Computed values

Ge at a Σ = 5 (001) twist boundary in fcc Cu, solute on the most highly compressed Cu site, 0.64 nm² of boundary per solute atom
functional: r2SCAN
remark: this method missed its lab check
E_seg relative to a substitutional site in bulk Cu (negative if bound): 0.04 eV

the reaction CH3CHCHC(CH3)O* → CH3CCHC(CH3)O* + H* on Al/Cu-terminated θ-CuAl2(101)
functional: RPBE//rev-vdW-DF2
remark: not checked against measurements; the surface itself rearranges
ΔrE for separately adsorbed species: 0.84 eV

gas-phase dissociation BH(tBu)2 → B(tBu)2 + H
functional: r2SCAN-D4//ωB97X-D3(BJ)
remark: not checked against measurements
ΔE_diss(0 K): 4.17 eV

decomposition of adsorbed Ru(CH2CHCHCH2)(CO)3 to adsorbed Ru(CO)3 and adsorbed CH2CHCHCH2 on the Ru(0001) surface
functional: harmonic transition-state theory on rev-vdW-DF2
remark: this method missed its lab check on barriers; a ligand is bound by another atom than usual
log10 of the forward rate coefficient in s⁻¹ at 200 °C: 9.9
log10 of the forward rate coefficient in s⁻¹ at 300 °C: 10.5
log10 of the forward rate coefficient in s⁻¹ at 400 °C: 10.9
log10 of the reverse reaction rate per site in s⁻¹ at unit coverages and 300 °C: 8.8

interstitial H in amorphous In-Mg-O with an In/Mg atomic ratio of 5/1, charge state q = +1, hydroxyl with r(O–Mg) = 2.12 Å, r(O–In) = 2.17, 2.28 Å and r(H···O) = 2.31 Å to the next O
functional: r2SCAN
remark: a learned potential made the glass; this method's wavenumbers just missed their lab check
harmonic O–H bond-stretching wavenumber: 3656 cm^-1
O–H bond length: 0.971 Å
Bader charge of the hydrogen atom: 0.59 e

I-covered InP(110) at a coverage of 10.9 I atoms/nm², starting from the clean surface, reaction HI(g) → I(surface) + 1/2 H2(g), periodic surface cell, 1.47 nm² in area
functional: HSE06//r2SCAN+rVV10
remark: r2SCAN+rVV10 missed its lab check on metals; a rebuilt layer, which a real surface needn't reach
cumulative average reaction energy up to this coverage, starting from zero: -0.65 eV

alpha-Al2O3, defect pair of a zinc dopant on an aluminum site and a carbon dopant on an aluminum site, charge +2, spin 1, about C1 symmetry, nucleus: O with 4 Al at 1.86 to 2.03 Å, 2.54 Å from the atom with the most spin
functional: HSE06
Fermi contact hyperfine coupling a_iso of ¹⁷O: -6.06 MHz
¹⁷O dipolar hyperfine coupling T (A∥ = a_iso + 2T): -7.10 MHz
¹⁷O nuclear quadrupole coupling e²Qq/h: 1.15 MHz
asymmetry parameter of the electric-field-gradient (EFG) tensor: 0.77
spin density integrated over the atom's Voronoi cell: 0.078 electrons
Ns↑ − Ns↓ in the atom's PAW sphere: 0.002 electrons

6L WS2 with layer sequence AbA–BcB–AbA–CaC–AbA–BcB (bottom to top), anion positions in capital letters, lowest atomic plane first
functional: r2SCAN+rVV10
in-plane lattice parameter a constrained to the monolayer value: 3.173 Å
electrostatic potential offset between vacuum plateaus (top minus bottom): -52.4 mV
out-of-plane 2D polarization (positive upward): -0.464 pC/m

germanium interstitial in amorphous Ni50Ta50, largest interstitial voids as initial sites, relaxed, arithmetic mean over sites
functional: r2SCAN
remark: a learned potential made the glass
Ge Bader charge in the transition state for the lowest-barrier migration hop: -0.68 e
VB(Ge) at the TS of the lowest-Ea hop: 16.0 Å^3
local moment on the Ge atom at the top of the lowest migration barrier: 0 μ_B
Ge nearest-neighbor distance in the transition state of the easiest hop: 2.31 Å

non-crystalline In–Ga–Zn oxide with [In]:[Ga]:[Zn] = 5:1:3, O atom (bonded to 2 In and 2 Zn; 3.18 Å from the defect) at an O vacancy (charge 0; the missing O was bonded to 1 In, 1 Ga and 1 Zn; nearest metals Ga at 1.4 Å, Zn at 1.6 Å, In at 2.1 Å, Zn at 3.3 Å and Zn at 3.4 Å)
functional: LAK on r2SCAN geometries
remark: such values missed their lab check; a learned potential made the glass
electric quadrupole coupling constant C_Q of the O-17 nucleus: 2.92 MHz

non-crystalline In–Ga–Zn oxide with [In]:[Ga]:[Zn] = 2:1:1, O atom (neighbours Ga at 1.83 Å (which has 4 O), In at 2.19 Å (5 O), In at 2.21 Å (6 O), In at 2.58 Å (6 O)), quenched sample no. 5, free of defects, convolved with a 1 eV broadening function, energies calibrated on the observed peak of ZnO
functional: r2SCAN with a full core hole
remark: such values missed their lab check; a learned potential made the glass
leading-edge position of the O K-edge XAS at σ_abs = 0.25 Mb: 532.09 eV
intensity-weighted mean energy of the O K-edge absorption (528–548 eV): 538.21 eV
photon energy of the 1st of 3 absorption maxima at the oxygen K edge: 533.6 eV
O K-edge NEXAFS peak energy (2nd peak out of 3): 536.8 eV
O K-edge absorption peak energy (3rd of 3 peaks): 542.4 eV

rutile TiO2 (P42/mnm), Ir on Ti's site, net spin 2 μB at charge +3 and 3 μB at charge +2
functional: DD-r2SCAN
remark: the spin is unsure; depends on the cell's size; such values missed their lab check
relaxation energy in charge state +3, from the equilibrium geometry of charge state +2: 0.57 eV
Huang-Rhys parameter for charge state +3, from the relaxed geometry of charge state +2: 9.2
effective mode energy in charge state +3, one-dimensional +3/+2 configuration coordinate: 48 meV
relaxation energy in charge state +2, from the equilibrium geometry of charge state +3: 0.60 eV
Huang-Rhys parameter for charge state +2, from the relaxed geometry of charge state +3: 9.6
effective mode energy in charge state +2, one-dimensional +3/+2 configuration coordinate: 50 meV